Calculated properties

rev-vdW-DF2 gives an adlayer of cod on Si-terminated IrSi(011) (axes b < a < c) (1.57 nm² cell, cod: 1,5-cyclooctadiene) (remark: not checked against measurements; at best metastable in rev-vdW-DF2; a forced packing, past saturation) a mean adsorption energy per adsorbate (negative if bound) (5.1 per nm²) of 1.57 eV.
r²SCAN+rVV10 gives the removal of one surface atom as GaCl3(g) on GaN(10-10) (initially clean) + 4.1 HCl(ads) per nm² (0.99 nm² cell) (remark: not checked against measurements; an upper bound) a removal energy (at the easiest site found, with any ligands taken from the surface) of 6.76 eV.
hybrid DFT (HSE06) gives interstitial oxygen in amorphous gallium zinc oxide (Ga:Zn = 1:5) (at a site where it rests at charge 0 as a peroxide ion, with O bonded to Zn at 1.94 Å, Zn at 2.00 Å, and O bonded to Zn at 1.96 Å, Zn at 1.97 Å, Fermi level at the conduction band minimum, against ½O2) (remark: a learned potential made the glass; not checked against measurements, and a related check on crystals missed; a single hole may be bound too weakly; one site in one model) a formation energy (charge -1) of -0.10 eV.
scalar-relativistic MP2 gives an isolated pair of neutral Ne and Zn atoms (lowest electronic state found, relative to the separate atoms) (remark: not checked against measurements) an interaction energy (0.45 Å apart) of 808.3 eV, an interaction energy (0.5 Å apart) of 591.5 eV, an interaction energy (0.6 Å apart) of 338.2 eV, an interaction energy (0.7 Å apart) of 206.4 eV, an interaction energy (0.8 Å apart) of 129.4 eV and an interaction energy (0.9 Å apart) of 79.07 eV.
RPBE gives an isolated Ir adatom on Mo(110) (remark: the same calculation in r2SCAN+rVV10 missed its lab check on metal adatoms) an adsorption energy from the free atom (negative if bound) of -6.699 eV.
ωB97M-V//ωB97X-D3(BJ) gives the gas-phase dissociative electron attachment e⁻ + TeMe(vinyl) → TeMe + C2H3⁻ (remark: not checked against measurements) a thermochemical threshold energy at 0 K of 1.89 eV.
binary-encounter-Bethe (BEB) theory on Hartree-Fock orbitals with an ωB97M-V threshold predicts that gaseous RuF3(OH) (name: trifluoro(hydroxo)ruthenium) (remark: not checked against measurements; its ionization threshold is unsure; Hartree-Fock's electronic state may differ from DFT's; a ground state's spin is unsure) has an electron-impact ionization rate coefficient (Maxwellian electrons, kT = 2 eV) of 2.2e-17 m³/s, an electron-impact ionization rate coefficient (Maxwellian electrons, kT = 3 eV) of 3.3e-16 m³/s, an electron-impact ionization rate coefficient (Maxwellian electrons, kT = 5 eV) of 3.8e-15 m³/s and an electron-impact ionization rate coefficient (Maxwellian electrons, kT = 10 eV) of 3.2e-14 m³/s.
transition-state theory on r²SCAN+rVV10 gives the reaction MoCl5 → MoCl4* + Cl* at a full inhibitor layer of CF3COOH (bound by CF3COOH → C2O2F3* + ½ H2; 5.6 per nm²), less one molecule per cell, on clean TiN(100) surface (1.78 nm² cell, gas at 10 Pa) (remark: not checked against measurements; with estimated vibrations) a log10 of the reverse rate constant in s⁻¹ (400 °C) of 12.5 and a log10 of the forward rate per site in s⁻¹, ignoring the reverse reaction (400 °C) of 4.1.